LAK ΔSCF on r2SCAN geometries predicts that an In atom (neighbours O at 2.16, 2.17, 2.20, 2.27, 2.33 and 2.33 Å; nearest metal In at 3.31 Å; 2.8 Å from the defect) at interstitial H (charge +1; as a hydroxyl; nearest metals In at 2.7 Å, In at 2.7 Å, In at 2.8 Å, Ga at 3.1 Å and In at 3.5 Å) in a-InGaO (In:Ga = 3:1) (remark: not checked against measurements; a learned potential made the glass; without the cell's charged background, about 0.2 eV higher per unit of positive charge) has an In 3d core-level binding energy shift relative to the In average in the defect-free film of 0.66 eV.
LAK ΔSCF on r2SCAN geometries gives an In atom (neighbours O at 2.09, 2.10, 2.20 and 2.25 Å; H at 1.75 Å; nearest metal In at 3.18 Å; 1.75 Å from the defect) at an O vacancy holding one H (charge -1; as H on metal; the missing O was bonded to 4 In; nearest metals In at 1.6 Å, In at 2.0 Å, In at 2.3 Å, In at 2.7 Å and In at 3.8 Å) in amorphous In-Ga-Zn oxide (In:Ga:Zn = 4:1:1) (remark: not checked against measurements; a learned potential made the glass; it may ionize in a larger cell; metals trap two of the electrons, and in HSE06 such forms are almost never as stable as charge +1; without the cell's charged background, about 0.2 eV higher per unit of positive charge) an In 3d core-level binding energy shift relative to the In average in the defect-free film of 0.00 eV.